Al2AsSb in P-4m2 was studied in revPBE, where its transverse speed of sound in a polycrystal equals 2.950 km/s and its elastic Debye temperature equals 324.0 K.

Within DFT (PBEsol), O5TaV in Pm (under 1.5 GPa) is found to have a calculated smallest direct gap of 1.298 eV.

Within DFT (PBEsol), GeN4Si2 in P21/m (ε = +2% along [010], all other strain components zero) is found to have a mean distance to the nearest neighbour of 1.757 Å, a shortest distance from Ge to its first shell of neighbours of 1.833 Å and a longest distance from Ge to its first shell of neighbours of 1.858 Å.

Within DFT (PBEsol), rutile FeF2 in P42/mnm is found to have a calculated smallest direct gap of 0.215 eV.

monoclinic P2W was studied in optB88-vdW, where its density of states within about 0.2 eV of the Fermi level equals 0.272 states/eV per atom.

CoCu in R-3m was studied in DFT-LDA, where its density of states within about 0.2 eV of the Fermi level equals 1.031 states/eV per atom, its mean Fermi velocity equals 3.321 10⁵ m/s, its spin polarisation near the Fermi level equals -66.10 % and its largest spin moment on one atom equals 1.538 μB.

Cd4HgTe5 in R3m ((0001) in-plane biaxial strain of +0.8%) was studied in DFT (PBEsol), where its energy relative to the unstrained cell equals 0.850 meV/atom and its mean in-plane stress, positive in tension equals 0.576 GPa.

Within PET-OMat-S (machine-learned potential), SnTi2 in P63/mmc ((0001) in-plane biaxial strain of +0.5%) is found to have an energy relative to the unstrained cell of 0.834 meV/atom and a mean in-plane stress, positive in tension of 1.430 GPa.

CMoTi in R3m was studied in SevenNet-0 (machine-learned potential), where its volume equals 12.7 Å³/atom.

Mo3N2 in R-3m was studied in DFT (PBEsol) (remark: doubtful: it includes the strain energy of another functional's geometry), where its energy of formation equals -0.40 eV/atom.

Within PET-OMat-S+D3(BJ) (machine-learned potential), SeTeZn2 in P3m1 is found to have a lowest optical phonon at the zone centre (negative if imaginary) of 36.07 cm⁻¹.

Within DFT (PBE), vaterite CCaO3 (Ama2 model) (remark: doubtful) is found to have a hole mass (harmonic mean over directions) of 2.918 m_e.

Within SevenNet-0 (machine-learned potential), W6C5 in C2/m (+1.5% uniaxial strain along [100]) is found to have an energy relative to the unstrained cell of 0.602 meV/atom and a uniaxial stress, positive in tension of 1.175 GPa.

Within PET-OMat-S (machine-learned potential), Fe3Ni5Pt2 in C2/m ((001) in-plane biaxial strain of +1.5%) is found to have a volume of 12.1 Å³/atom.

Li4Fe2O5 in C2/c was studied in PBE+U, where its energy of formation equals -1.84 eV/atom.

A sheet of Sb2Se2Te (biaxial strain ε_∥ = +1.5%) was studied in r2SCAN meta-GGA, where its electron affinity equals 4.85 eV.

Within revPBE, fluorite-type CoSi2 (under biaxial strain of -2.25% in the (110) plane, other dimensions fixed) is found to have a density of states within about 0.2 eV of the Fermi level of 0.341 states/eV per atom, a mean Fermi velocity of 7.401 10⁵ m/s, an energy relative to the unstrained cell of 17.84 meV/atom and a mean in-plane stress, positive in tension of -10.22 GPa.

Within PET-MAD-S 1.6 (machine-learned potential), AlBiO6Pb2 in Fm-3m (under 6 GPa) is found to have a volume of 12.3 Å³/atom.

Within PBE+D3(BJ), Al2SSe in P-6m2 (at the lattice parameters of Ga2SeS) is found to have a calculated smallest direct gap of 2.027 eV.

Within DFT (PBEsol), Co2IrSi6 in P-3m1 is found to have a density of 6.599 g/cm³, a mean distance to the nearest neighbour of 2.296 Å, a lattice constant a of 3.830 Å, a lattice constant c of 9.481 Å and a mean distance from the Ir site to its 8 nearest neighbours of 2.442 Å.

MgPb2S2Se in Imm2 ((100) in-plane biaxial strain of +1%) was studied in MACE-MPA-0 (machine-learned potential), where its energy relative to the unstrained cell equals 1.524 meV/atom and its mean in-plane stress, positive in tension equals 0.953 GPa.

AuCu3O8 in Amm2 (under 8 GPa) was studied in DFT-LDA, where its calculated band gap equals 0.00 eV.

Within DFT (PBEsol), AuNiPdSn in P3m1 (remark: doubtful) is found to have a mean Fermi velocity of 4.720 10⁵ m/s.

Within DFT (PBE), ZrTiN2 in P4/mmm is found to have a resistivity times mean free path, ρλ (in the basal plane) of 6.592 10⁻¹⁶ Ω m² and a resistivity times mean free path, ρλ (along c) of 6.356 10⁻¹⁶ Ω m².